crystal & space group & system & theory & remark & result & experiment \\
\hline
Na$_2$KH$_3$Cl$_6$ & #12 & - & PET-OMAD-S (machine-learned potential) & - & shear modulus (Hill average) 3.58 GPa; Young's modulus (Hill average) 9.91 GPa; highest zone-centre vibration of the computed cell 1148 cm⁻¹; energy of mixing from KHCl2 and NaHCl2 in the R-3m structure 2.245 meV/atom; Poisson's ratio (Hill average) 0.384; longitudinal speed of sound in a polycrystal 3.396 km/s & - \\
HfSc$_2$B$_6$(10$\bar{1}$0) surface & #191 & t$_{film}$ = 18.8 Å & r2SCAN meta-GGA & - & mean distance to the nearest neighbour 2.015 Å; distance between the film's outermost nuclei 17.50 Å; shortest distance between two atoms 1.641 Å & - \\
Mo$_3$W$_2$V$_3$ & #71 & - & HISS & - & density of states within about 0.2 eV of the Fermi level 0.464 states/eV per atom & - \\
WHfO$_4$(100) surface & #129 & t$_{film}$ = 5.3 Å & GGA-PBEsol & doubtful: the cells may differ in a second way, such as a distortion that only some of them made, so their differences needn't come from the stated change & work function 3.35 eV & - \\
tantalum metal (Ta) & #194 & (0001) surface, t$_{film}$ = 5.0 Å & HSE06 hybrid DFT & - & theoretical band gap 0.00 eV & bulk Ta (phase not stated): band gap = 0 eV (a metal, no gap) \\
AlCoFe$_2$(110) surface & #216 & t$_{film}$ = 6.0 Å & optB88-vdW & - & work function 4.68 eV & - \\
germanium(IV) sulfide (GeS$_2$) & #137 & Ru$_{Ge}$, 1/8 substitution & rev-vdW-DF2 & doubtful: the moment doesn't fit the electron count, so bands are partly filled on this k-mesh & net spin moment of the cell 0.887 μB; largest spin moment on one atom 0.338 μB & - \\
lithium metaantimonate (LiSbO$_3$) & #167 & (11$\bar{2}$0) surface, t$_{film}$ = 7.8 Å & HISS & - & theoretical smallest direct gap 3.676 eV & - \\